With rev-vdW-DF2//r²SCAN+rVV10, we obtain for the reaction O-H* + O-SiH2(NEt2)* → (O)2SiH2* + HNEt2 (later ligand exchange; following O-H* + SiH2(NEt2)2 → O-SiH2(NEt2)* + HNEt2; the grafted Si is bonded to one O of the surface) on amorphous InGaZnO4 with a surface OH concentration of 6.9 per nm² (1.16 nm² supercell) (remark: not checked against measurements; may be largely strain; one patch of a glass that a learned potential made) a reaction energy (to the separated products) of 1.49 eV, a reaction energy (to the adsorbed products, before desorption) of 0.68 eV and a desorption energy of the gaseous product of 0.81 eV.
With PBE0-D3(BJ) on r²SCAN+rVV10 geometries, we obtain for the reaction Ta-N + HF → Ta-F + H-N of one molecule with one Ta-N bond in amorphous Ta3N5 network (average of 3 typical bonds) (remark: the same calculation in r2SCAN+rVV10 missed its lab check on reaction energies; a learned potential made the glass; the search is unsure in glasses with a metal; many such bonds gave no path; at some sites the attacked bond doesn't fully break; at some sites the search may have missed a lower form) a reaction energy (from the free gas and the empty glass, negative if favourable) of -0.02 eV.
Calculations on the reaction O-[C3H9Si]* + Si2Cl6 → O-Si(SiCl3)Cl2* + [C3H9Si]Cl at a full inhibitor layer of (dimethylamino)trimethylsilane (bound by SiMe3(NMe2) + H* → SiC3H9* + C2H7N; 2.8 per nm²) on OH-terminated amorphous SiO2 (4.1 OH nm⁻²) (surface cell area 1.45 nm²) with r²SCAN+rVV10 (remark: not checked against measurements; one patch of a glass that a learned potential made; the slab has a lower form) yield a reaction energy (from the separated reactants to the adsorbed products) of -0.18 eV and a reaction energy (from the separated reactants to the separated products) of 0.00 eV.
Calculations on the ligand transfer F* + BCl3 → Cl* + BFCl2, which hands Cl to a top Al atom (originally bonded to 3 O and 3 F) on α-Al2O3(0001) slab with a fluorinated surface holding 15.3 F per nm² (1.37 nm² supercell) with r²SCAN+rVV10 (remark: not checked against measurements; a surface atom is also pulled from its site; the product has a lower form) yield a reaction energy (from the separated reactants to the separated products) of 2.26 eV and a desorption energy of the gaseous product of 0.47 eV.
With optB88-vdW//rev-vdW-DF2, we obtain for Ir(CH2CCH2)* → Ir* + CH2CCH2* on the Ir(211) surface (remark: this method puts whole depositions too far uphill) a reaction energy (each species adsorbed separately) of 0.09 eV.
With RPBE//rev-vdW-DF2, we obtain for the reaction H2* → 2 H* on Si-terminated CoSi2(111) precovered with 2.0 Co(Cp) per nm² (supercell area of 1.49 nm²) (remark: not checked against measurements) a reaction energy (each species adsorbed separately) of -0.27 eV.
With rev-vdW-DF2, we obtain for the bond scission of adsorbed W(CH3)2 that gives W(CH3)* and CH3* on Si-terminated WSi2(112) with the tetragonal crystal structure (remark: this method puts whole depositions too far uphill) a reaction energy (each species adsorbed separately) of -0.57 eV.
Calculations on the reaction Al(CH3)2(Cp)* → Al(CH3)(Cp)* + CH3* on Al-terminated θ-CuAl2(001) with rev-vdW-DF2 (remark: this method puts whole depositions too far uphill; a bond is so stretched that an adsorbate may be little more than its pieces) yield a reaction energy (each species adsorbed separately) of -0.23 eV.
Calculations on breakdown of COOH already adsorbed on Al/Sc-terminated Al3Sc(111) into CO* and OH* with r²SCAN+rVV10//rev-vdW-DF2 (remark: not checked against measurements) yield a reaction energy (each species adsorbed separately) of -1.04 eV.
With RPBE//rev-vdW-DF2, we obtain for Ru(C2H5)(ads) → Ru(CH3CH)(ads) + H(ads) on the Ru(10-11) surface (remark: this method puts whole depositions too far uphill) a reaction energy (each species adsorbed separately) of 0.23 eV.
Calculations on BH2OC(CH3)(CHC(CH3)(O))* → acac* + BH2* on Mo(111) (acac: acetylacetonate) with RPBE//rev-vdW-DF2 (remark: not checked against measurements) yield a reaction energy (each species adsorbed separately) of -0.85 eV.
Calculations on the formation of MoO(OH)Cl* and Cl* from MoO(OH)Cl2* on the Mo/N-terminated β-Mo2N(001) slab with optB88-vdW//rev-vdW-DF2 (remark: this method puts whole depositions too far uphill) yield a reaction energy (each species adsorbed separately) of 0.17 eV.
With r²SCAN+rVV10//rev-vdW-DF2, we obtain for the reaction CH2NH* → CH2* + NH* on Co(0001) (remark: not checked against measurements) a reaction energy (each species adsorbed separately) of -0.11 eV.
Calculations on the decomposition of chemisorbed or physisorbed AlH2Cl to surface-bound AlH2 and Cl on Al/Co-terminated CoAl(110) with optB88-vdW//rev-vdW-DF2 (remark: this method puts whole depositions too far uphill) yield a reaction energy (each species adsorbed separately) of 0.49 eV.
With PBE0-D3(BJ) on r²SCAN+rVV10 geometries, we obtain for the reaction B-N + H2 → B-H + H-N of one molecule with one B-N bond in amorphous SiBCN network in which 8% of the atoms are hydrogen (simulation cell Si28B24N54C8H10) (attack on B bonded to 2 N and 1 C at one representative 1.49 Å bond, displacing N bonded to 1 B and 2 Si at 104° and 129° to the breaking bond) (remark: the same calculation in r2SCAN+rVV10 missed its lab check on reaction energies; the glass is a bond-switching model; this glass's gap and easiest reactions may be those of defects) a reaction energy (from the free gas and the empty glass, negative if favourable) of 0.24 eV.
Calculations on the reaction aniline → NHPh* + H* (by N-H scission, opening one of the surface's Si-Si bonds) on (OH + H)/Si(100)-(2×1) (1 OH and 1 H per dimer, all OH on the same side of the row) (surface cell area 1.18 nm²) with ωB97M-V//r²SCAN+rVV10 (remark: not checked against measurements) yield a reaction energy (from the separated reactants to the adsorbed products, with the surface annealed) of -1.01 eV.
Calculations on the reaction cyclo[C(CCH2)CHCHCHCH]* → cyclo[C(C)CHCHCHCH]* + CH2* on Ni-terminated δ-Ni2Si(100) (axes b < a < c) with RPBE//rev-vdW-DF2 (remark: not checked against measurements) yield a reaction energy (each species adsorbed separately) of 0.77 eV.
With r²SCAN+rVV10, we obtain for the reaction O-H* + HfCp(NMe2)3 → O-Hf(C5H5)(NMe2)2* + HNMe2 (HfCp(NMe2)3 = (cyclopentadienyl)tris(dimethylamido)hafnium) on amorphous WO3 surface bearing 4.1 OH groups per square nanometer, a model of the native oxide on W metal (surface cell area 1.46 nm²) (remark: not checked against measurements; one patch of a glass that a learned potential made) a reaction energy (from the separated reactants to the adsorbed products) of -2.43 eV, a reaction energy (from the separated reactants to the separated products) of -1.51 eV and a desorption energy of the gaseous product of 0.92 eV.
With RPBE//rev-vdW-DF2, we obtain for breakdown of CH2NH2 already adsorbed on Hf/N-terminated HfN(100) into CH2* and NH2* (remark: not checked against measurements; the program warned about an electronic state) a reaction energy (each species adsorbed separately) of -0.17 eV.
Calculations on the reaction (Cp)* → cyclo[CCHCHCHCH]* + H* on Al/Ir-terminated IrAl(110) with rev-vdW-DF2 (remark: not checked against measurements) yield a reaction energy (each species adsorbed separately) of 0.39 eV.
Calculations on the etch step *AlF2 + HCl(g) → *AlF2-Cl + H (on 1 N) (HCl splitting its H-Cl bond) on AlN(0001), with three F for every four top Al atoms (1.00 nm² supercell) with rev-vdW-DF2//r²SCAN+rVV10 (remark: not checked against measurements; other bonds change too; the polar slab has an unscreened field; the product isn't quite the equation's) yield a reaction energy (from the separated reactants to the product) of -0.48 eV.
Calculations on the reaction H2O* + Cl* → HCl* + OH* on Si-terminated C49-TiSi2(021) (axes a < c < b) with rev-vdW-DF2 (remark: not checked against measurements) yield a reaction energy (each species adsorbed separately) of 0.31 eV.
With rev-vdW-DF2, we obtain for the reaction Ti(N(CH3)2)2(NH)Cl2* → Ti(N(CH3)2)2Cl2* + NH* on N/Ti-terminated TiN(100) (remark: this method puts whole depositions too far uphill) a reaction energy (each species adsorbed separately) of 0.99 eV.
Calculations on the reaction AcOH → OAc* + H* (by O-H scission, opening one of the surface's Si-N bonds; AcOH = acetic acid) on β-Si3N4(0001) surface terminated with 6.0 OH nm⁻² and 6.0 NH nm⁻² (surface cell area 1.50 nm²) with r²SCAN+rVV10 (remark: not checked against measurements; the slab has a lower form) yield a reaction energy (from the separated reactants to the adsorbed products) of 0.67 eV.
Calculations on the reaction RuO4 → RuO3* + O* at a full inhibitor layer of butanethiol (bound by BuSH → C4H9S* + ½ H2; 6.1 per nm²) on bare Cu(111) surface (surface cell area 1.48 nm²) with rev-vdW-DF2//r²SCAN+rVV10 (remark: not checked against measurements; includes a rearrangement of the surface; the inhibitors move aside, over an unknown barrier) yield a reaction energy (from the separated reactants to the adsorbed products) of -1.14 eV.
Calculations on the reaction Ru(PhEt)(Et-chd) → Ru(PhEt)* + Et-chd (Ru(PhEt)(Et-chd) = (1-ethyl-1,4-cyclohexadiene)(ethylbenzene)ruthenium) on amorphous TiO2 with 4.1 OH per nm² (1.46 nm² cell) with rev-vdW-DF2//r²SCAN+rVV10 (remark: not checked against measurements; its electronic state is in doubt; may be too low, as electrons probably enter the slab's coarsely sampled conduction band; one patch of a glass that a learned potential made) yield a reaction energy (from the separated reactants to the separated products) of 0.89 eV.
With r²SCAN+rVV10, we obtain for the reaction Si-O + HF → Si-F + H-O of one molecule with one Si-O bond in non-crystalline SiO2 with 1 mol of OH per 6 mol of Si (simulation cell Si36O75H6) (a single typical 1.61 Å bond between the attacked Si (bound to 4 O) and the leaving O (bound to 2 Si, bond angle 156°)) (remark: this method missed its lab check on reaction energies; the glass is a bond-switching model; the attacked bond doesn't fully break) a reaction energy (from the free gas and the empty glass, negative if favourable) of -0.04 eV.
Calculations on the etch step *AuCl2 + *Cl → AuCl3(g) (the Au is an adatom, and takes Cl from the terrace) on Au(111) with a terrace Cl coverage of 5.2 nm⁻² (1.16 nm² supercell) with rev-vdW-DF2//r²SCAN+rVV10 (remark: not checked against measurements) yield a reaction energy (to the separated products) of 3.03 eV, a reaction energy (to the adsorbed products, before desorption) of 0.59 eV and a desorption energy of the gaseous product of 2.44 eV.
Calculations on the dissociation of SiClI* into SiCl* and I* on the Si-terminated TiSi(210) surface (lattice parameters b < c < a) with rev-vdW-DF2 (remark: not checked against measurements) yield a reaction energy (each species adsorbed separately) of 0.09 eV.
Calculations on *SiH2 → *SiH + *H on TaSi2(10-12) (Si-terminated) with optB88-vdW//rev-vdW-DF2 (remark: not checked against measurements) yield a reaction energy (each species adsorbed separately) of -0.22 eV.
With rev-vdW-DF2, we obtain for WOCl2(ads) → WOCl(ads) + Cl(ads) on the W(110) surface (remark: this method puts whole depositions too far uphill) a reaction energy (each species adsorbed separately) of -0.90 eV.
Calculations on the reaction SiCl2I2* → SiClI2* + Cl* on Ru/Si-terminated CsCl-type RuSi(110) with r²SCAN+rVV10//rev-vdW-DF2 (remark: not checked against measurements) yield a reaction energy (each species adsorbed separately) of -1.23 eV.